h-boron nitride, nitrogen–vacancy defect pair (N_{B}–V_{B}), at the measured lattice, charge +1, spin 1, about C2v symmetry, nucleus: B with 3 N at 1.43 to 1.47 Å, 2.51 Å from the atom with the most spin, mean of 2 alike | hybrid DFT (HSE06) | e²qQ/h for ¹¹B: 3.53 MHz | quadrupole asymmetry parameter: 0.21 | net spin within the atom's Voronoi cell: 0.019 electrons | atomic p spin population ρ_p (PAW sphere): 0.006 electrons